Calculated properties

## tetragonal SmCoSi [P4/nmm, tetragonal], external pressure of 3 GPa
r2SCAN results
density of states within about 0.2 eV of the Fermi energy: 1.564 states/eV per atom
spin polarization P close to the Fermi level: 66.95 %
largest local magnetic moment (spin contribution): 5.442 μ_B

## cubic UNiCu$_{4}$ [F$\bar{4}$3m, cubic]
MACE-MPA-0 (machine-learned potential) results
longitudinal acoustic velocity (polycrystalline average): 4.285 km s⁻¹
v$_{t}$ (polycrystal): 2.186 km s⁻¹
Debye temperature Θ$_{D}$ from the average sound velocity: 300.5 K

## hexagonal Mn$_{6}$NiBi$_{2}$ [P$\bar{6}$2m, hexagonal], (10$\bar{1}$0)-plane biaxial strain: -1%
r2SCAN results
lattice parameter c: 3.406 Å
mass density: 8.031 g/cm³
average nearest-neighbor distance: 2.591 Å
minimum distance from Mn to its nearest neighbors: 2.460 Å
longest Mn–X distance (X = first-shell neighbor): 2.550 Å
strain perpendicular to the (10$\bar{1}$0) plane: 1.151 %

## rhombohedral NaHg [R$\bar{3}$m, rhombohedral], external pressure of 4 GPa
PET-OMat-S (machine-learned potential) results
relative enthalpy ΔH vs. the Pmma polymorph: 90.42 meV atom⁻¹

## ScGaAl2N4 [P1]
HSE06 results
cell volume per atom: 11.6 Å³ per atom

## orthorhombic CuCd$_{2}$GaSe$_{4}$ [Pmn2$_{1}$, orthorhombic]
M11 results
remark: doubtful
imaginary refractive index (589 nm): 0.000

## triclinic C$_{6}$H$_{22}$Br$_{4}$N$_{2}$Sn [P$\bar{1}$, triclinic], external pressure of 4 GPa
rVV10 results
remark: without LO-TO splitting
maximum zone-center phonon frequency (no LO-TO splitting): 3145 cm⁻¹

## trigonal Nb$_{2}$Co$_{8}$NiTi [P3m1, trigonal]
SevenNet-0 (machine-learned potential) results
heat of formation: -0.17 eV/atom

## Ca3CdO4 [Pmmm]
mBJ results
energy at which optical absorption first reaches 10 per micrometre: 5.380 eV
reflectance at 589 nm: 8.685 %
refractive index n (λ = 589 nm): 1.836
imaginary refractive index (589 nm): 0.000
refractive index n (λ = 193 nm): 2.270
imaginary refractive index (193 nm): 0.469

## triclinic FeVSb$_{2}$O$_{8}$F$_{2}$ [P$\bar{1}$, triclinic], fixed FeVP$_{2}$O$_{8}$F$_{2}$ cell
GAM results
largest local magnetic moment (spin contribution): 3.130 μ_B

## hexagonal Na$_{3}$LiAl$_{4}$C$_{4}$ [P$\bar{6}$m2, hexagonal]
r2SCAN results
heat of formation: 0.09 eV/atom

## tetragonal InN [P4$_{2}$/mnm, tetragonal]
PBEsol results
G$_{VRH}$: 44.52 GPa
Young's modulus E in the Hill approximation: 119.4 GPa
elastic stiffness c11: 159.9 GPa
elastic stiffness c12: 95.17 GPa
elastic stiffness c13: 100.8 GPa
elastic stiffness c33: 233.3 GPa

## YPdGa [P-62m]
r2SCAN results
heat of formation: -0.94 eV/atom

## monoclinic Mg$_{2}$HgSe$_{2}$Te [Cm, monoclinic]
r2SCAN results
bulk elastic modulus: 45 GPa

## cubic BeHg$_{3}$S$_{4}$ [P$\bar{4}$3m, cubic]
vdW-DF2 results
G$_{VRH}$: 18.53 GPa
Young's modulus E in the Hill approximation: 49.38 GPa
elastic stiffness c11: 64.75 GPa
elastic stiffness c12: 41.17 GPa
elastic stiffness c44: 25.10 GPa
Poisson's ratio ν$_{H}$ in the Hill approximation: 0.332

## tetragonal FeCo$_{5}$Li$_{2}$ [I4/mmm, tetragonal]
PBEsol results
mass density: 7.129 g/cm³
average nearest-neighbor distance: 2.388 Å
lattice parameter a: 3.959 Å
lattice parameter c: 10.83 Å
avg. NN distance at the Li site (14 neighbors): 2.567 Å

## orthorhombic Pb$_{4}$GaTaO$_{8}$ [Cmmm, orthorhombic]
r2SCAN results
longest Pb–X distance (X = first-shell neighbor): 2.789 Å

## In6Al3GaP10 [Pm], -4.5% biaxial strain in the (100) plane
HSE06 results
longest Ga–X distance (X = first-shell neighbor): 2.454 Å
strain perpendicular to the (100) plane: 2.958 %

## trigonal Ga$_{2}$AlN$_{2}$P [P3m1, trigonal], external pressure of 15 GPa
r2SCAN results
cell volume per atom: 12.6 Å³ per atom

## Mn2AgAl3 [P4/mmm], -4.5% uniaxial strain along [001]
PBEsol+SOC results
net magnetization: 0.62 μ_B/atom

## cubic FeAu [Pm$\bar{3}$m, cubic]
LDA results
remark: not the ground state; doubtful: it includes the strain energy of another functional's geometry
total-energy difference E − E_P4/mmm: 106.6 meV atom⁻¹

## FeCu3 [Cmcm]
PBEsol results
net magnetization: 0.00 μ_B/atom

## tetragonal ZnLuAlTe$_{4}$ [I$\bar{4}$, tetragonal]
r2SCAN results
calculated lowest direct bandgap: 2.453 eV

## cubic Cr$_{2}$Ir [Fd$\bar{3}$m, cubic]
optB86b-vdW results
density of states within about 0.2 eV of the Fermi energy: 0.776 states/eV per atom

## CoZr4N5 [I4/m]
MS0 results
remark: not the ground state
density of states within about 0.2 eV of the Fermi energy: 0.222 states/eV per atom
spin polarization P close to the Fermi level: 6.39 %
largest local magnetic moment (spin contribution): 2.042 μ_B

## tetragonal CaCu$_{4}$Sb$_{2}$ [P4$_{2}$/mnm, tetragonal]
rev-vdW-DF2 results
remark: doubtful: it includes the strain energy of another functional's geometry
heat of formation: -0.23 eV/atom

## MgCdCoAs2O8 [P1], -0.8% biaxial strain in the (001) plane
AM05 results
largest local magnetic moment (spin contribution): 2.573 μ_B

## MnFe8Pt2Pd [Amm2]
r²SCAN+rVV10 results
remark: not the ground state; doubtful: the cells may differ in a second way, such as a distortion that only some of them made, so their differences needn't come from the stated change
density of states within about 0.4 eV of the Fermi energy: 0.725 states/eV per atom

## tetragonal Sc$_{4}$Mn$_{4}$PbSi$_{3}$ [I4mm, tetragonal], (101)-layered antiferromagnetic order
rMS-RPBEl results
net magnetization: 0.00 μ_B/atom

## Mn2Fe3Sn3 [Pmmm]
rMS-RPBEl results
calculated electronic band gap: 0.00 eV

## monoclinic TaHfC$_{2}$ [C2/m, monoclinic]
PET-MAD-S 1.6 (machine-learned potential) results
remark: without LO-TO splitting
maximum zone-center phonon frequency (no LO-TO splitting): 659 cm⁻¹

## orthorhombic PbSe [Amm2, orthorhombic], fixed PbS cell
r²SCAN-L results
density of states within about 0.2 eV of the Fermi energy: 0.027 states/eV per atom